Computed values

Q: What does r2SCAN meta-GGA give for Hg4MgS5 in P3m1 (-3% uniaxial strain along [1-100])?
A: The volume is 25.2 Å³ per atom.

Task: estimate the HSE06+D3 result for O in Cmme.
Answer: volume 12.7 Å³ per atom